Simulation summary

1. amorphous InGaO_x (In/Ga = 1/5), O atom (bonded to 3 Ga; 2.71 Å from the defect) at an O vacancy holding one H (charge +1; as H on metal; the missing O was bonded to 4 Ga; nearest metals Ga at 1.9 Å, Ga at 2.1 Å, Ga at 2.5 Å, Ga at 2.7 Å and Ga at 3.0 Å): LAK on r2SCAN geometries (remark: such values missed their lab check; a learned potential made the glass; the structure isn't a minimum in HSE06; includes a lasting rearrangement of the glass) ¹⁷O quadrupolar coupling constant C_Q 6.82 MHz
2. amorphous In-Ga oxide (In:Ga = 1:2), O atom (bonded to 3 In and 1 Ga at 1.93 to 2.56 Å), defect-free, quenched sample 5: HSE06 on r2SCAN geometries (remark: such values missed their lab check; a learned potential made the glass) ¹⁷O quadrupolar coupling constant C_Q 3.60 MHz
3. amorphous In-Ga-Zn-O (In:Ga:Zn = 2:3:1), O atom (bonded to 1 In, 1 Ga and 1 Zn; 3.62 Å from the defect) at an O vacancy holding two H (charge +2; as one H on metal and a hydroxyl; the missing O was bonded to 2 In and 1 Ga; nearest metals Ga at 1.8 Å, In at 2.1 Å, In at 2.5 Å, Ga at 2.9 Å and Zn at 3.1 Å): LAK on r2SCAN geometries (remark: such values missed their lab check; a learned potential made the glass; the sign means little, as η is near 1) ¹⁷O quadrupolar coupling constant C_Q -5.15 MHz
4. amorphous InZnO_x (In/Zn = 1/2), O atom (bonded to 2 In and 2 Zn; 2.64 Å from the defect) at interstitial H (charge -1; as H on metal; nearest metals In at 1.8 Å, Zn at 1.9 Å, Zn at 2.1 Å, In at 2.9 Å and In at 2.9 Å): LAK on r2SCAN geometries (remark: such values missed their lab check; a learned potential made the glass; usually not the lowest form at this charge) ¹⁷O quadrupolar coupling constant C_Q -2.74 MHz